Simulation summary

With PBEsol+D3(BJ), we obtain for CuAu-ordered GaP0.5As0.5 (P-4m2, No. 115) a lowest q = 0 optical phonon frequency ν_opt (minus sign if imaginary) of 79.02 cm-1.